Computed values

| Formula | Symmetry | System | Functional | Remark | Result |
|---|---|---|---|---|---|
| GaAlSb2 | R3m | - | HSE06@PBE | - | theoretical minimum direct band gap 1.018 eV |
| B1 hafnium mononitride | - | (001) surface, 11.4 Å thick film | rVV10 | - | density of states within about 0.2 eV of the Fermi energy 0.334 states/eV per atom |
| GaIn2Sb3 | Cm | tin-for-gallium substitution, substituted fraction x = 1/5 | SCAN | - | theoretical HOMO-LUMO gap 0.000 eV |
| Sn5K4Si7P12 | Pm | - | GGA-PBE | - | ρ_calc 3.024 g/cm3; average nearest-neighbor distance ⟨d_NN⟩ 2.488 Å; a-axis lattice constant 9.926 Å; unit-cell parameter b 3.730 Å; cell parameter along the c axis 19.55 Å; ∠(a, c) of the conventional cell 90.02 ° |
| Al2CS | P3m1 | - | PET-MAD-S 1.6+D3(BJ) (machine-learned potential) | - | isotropic shear modulus μ (Hill approximation) 66.47 GPa; polycrystalline Young's modulus (Hill) 163.2 GPa; elastic tensor component C11 229.5 GPa; elastic tensor component C12 61.25 GPa; elastic tensor component C13 31.83 GPa; elastic tensor component C33 195.9 GPa |
| CdY2S4 | I4_1/amd | thallium-for-cadmium substitution, substituted fraction x = 1/4 | r²SCAN | - | energy of substitution 1.36 eV |
| Ni3PtTi4Si4 | Pm | neutral nickel vacancy (site 1 of 3), 24-atom supercell | r²SCAN | - | density of states within about 0.4 eV of the Fermi energy 0.535 states/eV per atom |
| CdMgSe2 | P6_3mc | bromine-for-selenium substitution (next to 1 Cd and 3 Mg), 25% Br doping | PBEsol+D3 | doubtful | net μ_spin per cell 0.333 μ_B; highest spin moment of any atom 0.140 μ_B |